Calculations on a suspended (110)-oriented film, 1.46 nm in thickness, of osmium monosilicide (Pm-3m) (7-layer slab at 300 K, current in the [001] direction, from site projections within atomic spheres) with r2SCAN yield a relative contribution of atomic layer 1 from the top (osmium and silicon) to the ballistic conductance of 25.5 %, a relative contribution of atomic layer 2 from the top (osmium and silicon) to the ballistic conductance of 10.9 %, a relative contribution of atomic layer 3 from the top (osmium and silicon) to the ballistic conductance of 9.6 %, a relative contribution of atomic layer 4 from the top (osmium and silicon) to the ballistic conductance of 7.8 %, a relative contribution of atomic layer 5 from the top (osmium and silicon) to the ballistic conductance of 9.6 % and a relative contribution of atomic layer 6 from the top (osmium and silicon) to the ballistic conductance of 10.9 %.
Calculations on a suspended (100)-oriented film, 1.75 nm in thickness, of cobalt monosilicide (P2_13) (from projections on atom-centered spheres, film 32 atomic layers thick, both surfaces ending in Co/Si and cut 0.87 Å above the next Co/Si layer, ordered adsorption of 5.2 F atoms per nm² on the upper one, current flow at 300 K along the in-plane <100> direction that conducts better) with r2SCAN (remark: magnetic here, unlike the bulk, perhaps spuriously; functionals differ widely on its moments) yield a relative contribution of atomic layer 24 from the top (cobalt) to the ballistic conductance of 6.0 %, a relative contribution of atomic layer 25 from the top (cobalt) to the ballistic conductance of 6.5 %, a relative contribution of atomic layer 26 from the top (silicon) to the ballistic conductance of 0.5 %, a relative contribution of atomic layer 27 from the top (silicon) to the ballistic conductance of 0.4 %, a relative contribution of atomic layer 28 from the top (cobalt) to the ballistic conductance of 6.1 % and a relative contribution of atomic layer 29 from the top (cobalt) to the ballistic conductance of 11.2 %.